## Ta5Zr [Cmmm]
r2SCAN results
density: 14.68 g/cm³
mean distance to the nearest neighbour: 2.840 Å
lattice constant a: 4.748 Å
lattice constant b: 14.20 Å
lattice constant c: 3.341 Å
mean distance from the Zr site to its 8 nearest neighbours: 2.950 Å

## full-Heusler MnRh2Ti
SevenNet-0 (machine-learned potential) results
volume: 14.6 Å³ per atom